Compound	Space group	System	Functional	Result
PbSiC₂	P3m1, #156	-	PET-MAD-S 1.6 (machine-learned potential)	ΔHf 0.84 eV per atom
B₂S₂Te	I4₁md, #109	4.5 GPa	DFT (PBEsol)	mean atomic volume 15.5 Å3/atom